Computed values

formula  symmetry  functional  lowest optical-branch frequency at the BZ center (negative for an imaginary mode) [1/cm]
CaZn5Se6  C2/m  PET-OMat-S (machine-learned potential)  -35.47